Computed values

a-GaZnO (Ga:Zn = 1:2), O atom (bonded to 1 Ga and 3 Zn at 1.87 to 2.08 Å), sample 5, generated by quenching, no defect introduced by LAK on r2SCAN geometries (remark: such values missed their lab check; a learned potential made the glass) → ¹⁷O quadrupolar coupling constant C_Q -3.51 MHz